[PET-OMAD-S+D3(BJ) (machine-learned potential)] orthorhombic CsPbBr3 (Pnma), -2.4% uniaxial strain along [100]: E_strain = 0.957 meV atom⁻¹, uniaxial stress (+ tensile, − compressive) = -0.381 GPa
[DFT (r2SCAN)] ordered Mg0.8Zn0.2Se (R3m), +1.5% uniaxial strain along [1-100]: E_strain = 0.978 meV atom⁻¹, uniaxial stress (+ tensile, − compressive) = 0.828 GPa
[DFT (r2SCAN)] ordered Si0.5Sn0.5 (P63mc), -1% biaxial strain in the (0001) plane: E_strain = 2.629 meV atom⁻¹, mean biaxial stress (tension positive) = -1.574 GPa
[DFT (LDA)] InGa3Te2S2 (P3m1), +2.25% shear strain between [1-100] and [11-20]: E_strain = 1.016 meV atom⁻¹, shear stress σ_s = 0.570 GPa
[DFT-PBEsol] LaYV2O8 (I-4), -3% biaxial strain in the (100) plane, other dimensions held: E_strain = 23.67 meV atom⁻¹, mean biaxial stress (tension positive) = -10.91 GPa
[N12] CaO, +1.6% biaxial strain in the (111) plane: E_strain = 4.673 meV atom⁻¹, mean biaxial stress (tension positive) = 3.776 GPa
[GFN1-xTB (tight binding)] ordered InP0.8Sb0.2 (Imm2), -3.6% biaxial strain in the (100) plane: E_strain = 21.25 meV atom⁻¹, mean biaxial stress (tension positive) = -3.317 GPa
[GFN1-xTB (tight binding)] GaAs, +1.2% uniaxial strain along [111]: E_strain = 0.959 meV atom⁻¹, uniaxial stress (+ tensile, − compressive) = 1.071 GPa
[PET-OMAD-S (machine-learned potential)] CaCu4As2 (R-3m), +4.5% shear strain between [0001] and [1-100]: E_strain = 1.919 meV atom⁻¹, shear stress σ_s = 0.896 GPa
[r2SCAN+D3(BJ)] InAlTe3 (P21/m), +1.2% shear strain between [010] and [001]: E_strain = 0.098 meV atom⁻¹, shear stress σ_s = 0.074 GPa
[hybrid DFT (HSE06)] BeAg2SnTe4 (I-42m), +2.25% shear strain between [100] and [001]: E_strain = 1.118 meV atom⁻¹, shear stress σ_s = 0.524 GPa
[SCAN+rVV10] TlAuI2 (C2/m), -1% uniaxial strain along [001]: E_strain = -0.300 meV atom⁻¹, uniaxial stress (+ tensile, − compressive) = 0.058 GPa
[WC] rock-salt SrO, +2.4% biaxial strain in the (110) plane: E_strain = 10.77 meV atom⁻¹, mean biaxial stress (tension positive) = 4.295 GPa
[MACE-MPA-0 (machine-learned potential)] SiO2 (P21/c), -0.75% biaxial strain in the (100) plane: E_strain = 0.323 meV atom⁻¹, mean biaxial stress (tension positive) = -0.437 GPa
[r2SCAN+D4] In3Al2AsSb4 (R3m), -0.5% biaxial strain in the (0001) plane: E_strain = 0.536 meV atom⁻¹, mean biaxial stress (tension positive) = -0.558 GPa
[DFT-PBEsol] RbK2H2F (I4/mmm), +1.5% biaxial strain in the (001) plane, other dimensions held: E_strain = 1.449 meV atom⁻¹, mean biaxial stress (tension positive) = 0.676 GPa